DFT results

- WGeO4 in Pnna, +2% (001) biaxial strain: PBEsol calculated band gap 1.35 eV